formula; space group; system; functional; remark; result
Si3Ge2Sn; Imm2; -2.4% uniaxial strain along [100], other dimensions held; PBE0; doubtful: the step to a band edge, which was taken from another method's bands, may not hold here; calculated electronic band gap 1.45 eV
wurtzite ZnS; P63mc; (0001) in-plane biaxial strain of -1.6%; GGA-PBEsol; -; "E_strained − E_unstrained 5.261 meV per atom; average in-plane stress (σ_xx + σ_yy)/2 (tensile > 0) -2.636 GPa"
TiNiCoAl; P4mm; constrained to the TiRhCoAl lattice; GGA-PBE; -; total magnetic moment per atom 0.25 μB/atom
ZrWO5; Pmn21; -; DFT-LDA; -; calculated E_g (direct) 1.058 eV
MnAu2; I4/mmm; at 15 GPa; GGA-PBEsol; -; calculated electronic band gap 0.00 eV
ScBiSb2Se6; -; free-standing 2D crystal; HSE; -; calculated E_g (direct) 1.906 eV
MnCoPdNi; Pmmm; (100) in-plane biaxial strain of -3%; GGA-PBEsol; -; calculated electronic band gap 0.00 eV
ThSn; Pm-3m; -; GGA-PBEsol; doubtful: the cell is unstable against strain in DFT; "stiffness matrix element C11 -26.20 GPa; stiffness matrix element C12 136.8 GPa; stiffness matrix element C44 -16.30 GPa"